AlHg<sub>2</sub>CuTe<sub>4</sub> (space group I-42m) (temperature: 300) was studied in Boltzmann equation in PET-MAD, on a structure that the potential relaxed and DFT didn't, where its coherence fraction κ<sub>C</sub>/κ<sub>L</sub> at 300 K (MLIP, BTE) equals 4.40 %, its four-phonon scattering fraction for heat-carrying phonons at 300 K (BTE, MLIP) equals 23.9 %, its cutoff MFP giving half of the total lattice thermal conductivity at 300 K by the BTE with a machine-learned force field equals 43.4 nm, its a-axis lattice thermal conductivity at 300 K (BTE, machine-learned potential) equals 1.91 W/m-K, its lattice thermal conductivity along the b axis at 300 K from the Boltzmann transport equation with a machine-learning potential equals 1.91 W/m-K and its κ<sub>ph</sub> ∥ c (300 K, BTE, ML potential) equals 1.25 W/m-K.
Within DFT (r2SCAN), Al<sub>3</sub>Te<sub>5</sub> (space group P2<sub>1</sub>/c) is found to have a formation energy of -0.49 eV per atom.